compound	case	theory	remark	result
V_O–N complex near the a-SiO$_2$/a-InGaZnO$_4$ interface	d$_{int}$ = 3.3 Å (in a-InGaZnO$_4$, from interface #1)	HISS	one site in one model; the glass itself may hold the carrier; the passivant doesn't stay bonded at the defect; includes a wider rearrangement of the stack; an unsure charge correction; its depth differs with its charge; the same calculation in HSE06 missed its lab check	(+4/+1) charge transition level above the VBM of amorphous InGaZnO$_4$ 2.59 eV
single oxygen vacancy flanked by 2 N that substitute for 2 O, near the interface of amorphous Al$_2$O$_3$ on amorphous InGaZnO$_4$	d$_{int}$ = 1.5 Å (in a-InGaZnO$_4$, from interface #1)	HISS	one site in one model; a metastable level in HSE06; the same calculation in HSE06 missed its lab check	(+1/0) charge transition level above the VBM of amorphous InGaZnO$_4$ 2.06 eV